{"compound": "NiNbSi4", "space_group": "Amm2", "system": "pressure: 4 GPa", "method": "PBE", "electronic DOS in a window of about ±0.2 eV centered on the Fermi energy [states/eV per atom]": 0.530}